Crystal, Symmetry, Method, Result
CuFePtRh, #216, r2SCAN, "3d-projected electron count per Fe site in the occupied bands 6.4; iron 3d band centre (filled states only, Fermi level at zero) -3.61 eV; 4d-projected electron count per Rh site in the occupied bands 8.5; rhodium 4d band centre (filled states only, Fermi level at zero) -2.42 eV; 5d-projected electron count per Pt site in the occupied bands 9.1; platinum 5d band centre (filled states only, Fermi level at zero) -3.54 eV"
Ni2O6ScTa, #146, r2SCAN+U, 3d-projected electron count per Ni site in the occupied bands 8.2; normalized first moment of the occupied Ni 3d projected density of states about the VBM -2.58 eV; 3d-projected electron count per Sc site in the occupied bands 1.2; normalized first moment of the occupied Sc 3d projected density of states about the VBM -3.24 eV; 5d-projected electron count per Ta site in the occupied bands 2.3; normalized first moment of the occupied Ta 5d projected density of states about the VBM -4.32 eV
Mn3P4Ru3Zn, #187, r2SCAN, "3p-projected electron count per P site in the occupied bands 3.7; phosphorus 3p band centre (filled states only, Fermi level at zero) -5.19 eV"
beta-zinc metaphosphate, -, r2SCAN, 3d-projected electron count per Zn site in the occupied bands 9.9; normalized first moment of the occupied Zn 3d projected density of states about the VBM -3.20 eV; 3p-projected electron count per P site in the occupied bands 1.1; normalized first moment of the occupied P 3p projected density of states about the VBM -5.65 eV; 2p-projected electron count per O site in the occupied bands 5.1; normalized first moment of the occupied O 2p projected density of states about the VBM -2.93 eV
K3CaPu2O6, C2/m, r2SCAN+U, "3p-projected electron count per K site in the occupied bands 5.9; potassium 3p band centre (filled states only, Fermi level at zero) -15.02 eV; 6d-projected electron count per Pu site in the occupied bands 1.4; plutonium 6d band centre (filled states only, Fermi level at zero) -4.54 eV; 5f-projected electron count per Pu site in the occupied bands 5.0; plutonium 5f band centre (filled states only, Fermi level at zero) -1.84 eV"
Al6GeHf2, #12, r2SCAN, "5d-projected electron count per Hf site in the occupied bands 3.4; hafnium 5d band centre (filled states only, Fermi level at zero) -2.47 eV; 3p-projected electron count per Al site in the occupied bands 2.1; aluminum 3p band centre (filled states only, Fermi level at zero) -3.87 eV; 4s-projected electron count per Ge site in the occupied bands 1.3; germanium 4s band centre (filled states only, Fermi level at zero) -8.91 eV"
Co4Ir, #87, r2SCAN, "3d-projected electron count per Co site in the occupied bands 7.7; cobalt 3d band centre (filled states only, Fermi level at zero) -2.97 eV; 5d-projected electron count per Ir site in the occupied bands 8.1; iridium 5d band centre (filled states only, Fermi level at zero) -3.62 eV"
Ge2LaRh2, #139, r2SCAN, "4s-projected electron count per Ge site in the occupied bands 1.3; germanium 4s band centre (filled states only, Fermi level at zero) -9.41 eV; 4p-projected electron count per Ge site in the occupied bands 2.7; germanium 4p band centre (filled states only, Fermi level at zero) -3.64 eV"
Al12CuSc4, #229, r2SCAN, "3d-projected electron count per Sc site in the occupied bands 2.1; scandium 3d band centre (filled states only, Fermi level at zero) -2.16 eV; 3d-projected electron count per Cu site in the occupied bands 9.7; copper 3d band centre (filled states only, Fermi level at zero) -4.84 eV; 3p-projected electron count per Al site in the occupied bands 2.3; aluminum 3p band centre (filled states only, Fermi level at zero) -3.82 eV"
BeCsF4Tl, #11, r2SCAN, 5p-projected electron count per Cs site in the occupied bands 5.9; normalized first moment of the occupied Cs 5p projected density of states about the VBM -5.94 eV; 6s-projected electron count per Tl site in the occupied bands 1.8; normalized first moment of the occupied Tl 6s projected density of states about the VBM -1.96 eV; 6p-projected electron count per Tl site in the occupied bands 0.5; normalized first moment of the occupied Tl 6p projected density of states about the VBM -3.12 eV
Ag3CoTi8, #123, r2SCAN, "3d-projected electron count per Ti site in the occupied bands 2.9; titanium 3d band centre (filled states only, Fermi level at zero) -1.38 eV; 3d-projected electron count per Co site in the occupied bands 7.8; cobalt 3d band centre (filled states only, Fermi level at zero) -2.41 eV; 4d-projected electron count per Ag site in the occupied bands 9.7; silver 4d band centre (filled states only, Fermi level at zero) -5.40 eV"
BrINbSe2, #2, r2SCAN+rVV10, 4d-projected electron count per Nb site in the occupied bands 4.0; 4p-projected electron count per Se site in the occupied bands 4.1; normalized first moment of the occupied Se 4p projected density of states about the VBM -3.70 eV; 5p-projected electron count per I site in the occupied bands 5.2; normalized first moment of the occupied I 5p projected density of states about the VBM -2.43 eV; 4p-projected electron count per Br site in the occupied bands 5.3
BaSbSc, #139, r2SCAN+rVV10, "5p-projected electron count per Ba site in the occupied bands 6.0; barium 5p band centre (filled states only, Fermi level at zero) -14.36 eV; 3d-projected electron count per Sc site in the occupied bands 1.8; scandium 3d band centre (filled states only, Fermi level at zero) -1.44 eV; 5s-projected electron count per Sb site in the occupied bands 1.7; antimony 5s band centre (filled states only, Fermi level at zero) -9.56 eV"
Ir3La6O, #36, r2SCAN, "2p-projected electron count per O site in the occupied bands 4.7; oxygen 2p band centre (filled states only, Fermi level at zero) -5.01 eV"
Cu2LaScSi2, #164, r2SCAN, "5d-projected electron count per La site in the occupied bands 2.2; lanthanum 5d band centre (filled states only, Fermi level at zero) -2.33 eV; 4f-projected electron count per La site in the occupied bands 0.2; lanthanum 4f band centre (filled states only, Fermi level at zero) -1.76 eV; 3d-projected electron count per Sc site in the occupied bands 1.9; scandium 3d band centre (filled states only, Fermi level at zero) -2.54 eV"
BaO8SbV2, #147, r2SCAN+U, "5p-projected electron count per Ba site in the occupied bands 5.9; barium 5p band centre (filled states only, Fermi level at zero) -13.73 eV; 3d-projected electron count per V site in the occupied bands 3.0; vanadium 3d band centre (filled states only, Fermi level at zero) -6.01 eV; 5s-projected electron count per Sb site in the occupied bands 0.9; antimony 5s band centre (filled states only, Fermi level at zero) -9.36 eV"
AuIn3Pd12, #123, r2SCAN, "5p-projected electron count per In site in the occupied bands 1.9; indium 5p band centre (filled states only, Fermi level at zero) -3.66 eV"
InPrPt4, #216, r2SCAN, "5p-projected electron count per In site in the occupied bands 1.8; indium 5p band centre (filled states only, Fermi level at zero) -4.10 eV"
B6Cr2Ni3, #38, r2SCAN, "3d-projected electron count per Cr site in the occupied bands 5.2; chromium 3d band centre (filled states only, Fermi level at zero) -2.85 eV; 3d-projected electron count per Ni site in the occupied bands 8.7; nickel 3d band centre (filled states only, Fermi level at zero) -2.98 eV; 2p-projected electron count per B site in the occupied bands 2.6; boron 2p band centre (filled states only, Fermi level at zero) -5.92 eV"
CHf2Sb, #166, r2SCAN, "5d-projected electron count per Hf site in the occupied bands 3.0; 2p-projected electron count per C site in the occupied bands 3.4; carbon 2p band centre (filled states only, Fermi level at zero) -3.87 eV; 5s-projected electron count per Sb site in the occupied bands 1.6; antimony 5s band centre (filled states only, Fermi level at zero) -10.01 eV; 5p-projected electron count per Sb site in the occupied bands 3.6"
Na4Ga3Si3O12Br, P-43n, r2SCAN, 2p-projected electron count per O site in the occupied bands 5.1; normalized first moment of the occupied O 2p projected density of states about the VBM -1.97 eV; 4p-projected electron count per Br site in the occupied bands 5.7; normalized first moment of the occupied Br 4p projected density of states about the VBM -0.09 eV
GeSnTe2, #160, r2SCAN+rVV10, 5s-projected electron count per Te site in the occupied bands 1.8; normalized first moment of the occupied Te 5s projected density of states about the VBM -11.72 eV; 5p-projected electron count per Te site in the occupied bands 4.2; normalized first moment of the occupied Te 5p projected density of states about the VBM -3.30 eV
AgO4RbS, #159, r2SCAN, 4p-projected electron count per Rb site in the occupied bands 6.0; normalized first moment of the occupied Rb 4p projected density of states about the VBM -9.08 eV; 4d-projected electron count per Ag site in the occupied bands 9.9; normalized first moment of the occupied Ag 4d projected density of states about the VBM -1.20 eV; 3p-projected electron count per S site in the occupied bands 1.2; normalized first moment of the occupied S 3p projected density of states about the VBM -6.65 eV
BaCu2Ga2, #139, r2SCAN, "5p-projected electron count per Ba site in the occupied bands 6.0; barium 5p band centre (filled states only, Fermi level at zero) -13.70 eV; 3d-projected electron count per Cu site in the occupied bands 9.7; copper 3d band centre (filled states only, Fermi level at zero) -3.33 eV; 4s-projected electron count per Ga site in the occupied bands 1.5; gallium 4s band centre (filled states only, Fermi level at zero) -6.16 eV"
Cu2GaY3, #164, r2SCAN, "4d-projected electron count per Y site in the occupied bands 2.2; yttrium 4d band centre (filled states only, Fermi level at zero) -2.08 eV; 3d-projected electron count per Cu site in the occupied bands 9.7; copper 3d band centre (filled states only, Fermi level at zero) -3.12 eV; 4s-projected electron count per Ga site in the occupied bands 1.2; gallium 4s band centre (filled states only, Fermi level at zero) -6.46 eV"
Hf2N6TiZr3, #12, r2SCAN, "5d-projected electron count per Hf site in the occupied bands 2.3; hafnium 5d band centre (filled states only, Fermi level at zero) -4.97 eV; 4d-projected electron count per Zr site in the occupied bands 2.5; zirconium 4d band centre (filled states only, Fermi level at zero) -4.26 eV; 3d-projected electron count per Ti site in the occupied bands 2.5; titanium 3d band centre (filled states only, Fermi level at zero) -3.39 eV"
Au3Ni8Zr, #160, r2SCAN, "4d-projected electron count per Zr site in the occupied bands 3.2; zirconium 4d band centre (filled states only, Fermi level at zero) -3.05 eV; 3d-projected electron count per Ni site in the occupied bands 8.9; nickel 3d band centre (filled states only, Fermi level at zero) -1.82 eV; 5d-projected electron count per Au site in the occupied bands 9.7; gold 5d band centre (filled states only, Fermi level at zero) -4.88 eV"
Cu2Pt(NH3)2(CN)6, #164, r2SCAN+rVV10, 2p-projected electron count per N site in the occupied bands 3.8; normalized first moment of the occupied N 2p projected density of states about the VBM -5.59 eV; 1s-projected electron count per H site in the occupied bands 0.4; normalized first moment of the occupied H 1s projected density of states about the VBM -7.88 eV
Ge3Ir4Y2Zr, #115, r2SCAN, "4d-projected electron count per Y site in the occupied bands 1.9; yttrium 4d band centre (filled states only, Fermi level at zero) -2.78 eV; 4d-projected electron count per Zr site in the occupied bands 3.0; zirconium 4d band centre (filled states only, Fermi level at zero) -2.94 eV; 5d-projected electron count per Ir site in the occupied bands 8.1; iridium 5d band centre (filled states only, Fermi level at zero) -3.10 eV"
C16H11MnN4O3, P-1, r2SCAN+rVV10, 2p-projected electron count per N site in the occupied bands 3.2; normalized first moment of the occupied N 2p projected density of states about the VBM -5.24 eV; 1s-projected electron count per H site in the occupied bands 0.6; normalized first moment of the occupied H 1s projected density of states about the VBM -6.95 eV
HgC2NH2I2, P-1, r2SCAN+rVV10, 5d-projected electron count per Hg site in the occupied bands 9.9; normalized first moment of the occupied Hg 5d projected density of states about the VBM -5.89 eV; 2p-projected electron count per C site in the occupied bands 2.7; normalized first moment of the occupied C 2p projected density of states about the VBM -5.79 eV; 2p-projected electron count per N site in the occupied bands 3.6; normalized first moment of the occupied N 2p projected density of states about the VBM -4.72 eV
CoO6PbSe2, #33, r2SCAN+U, 4p-projected electron count per Se site in the occupied bands 2.1; normalized first moment of the occupied Se 4p projected density of states about the VBM -5.32 eV; 2p-projected electron count per O site in the occupied bands 4.9; normalized first moment of the occupied O 2p projected density of states about the VBM -3.29 eV